* CoIn4 in Pm-3m: DFT (LDA) volume per atom 23.2 Å³ per atom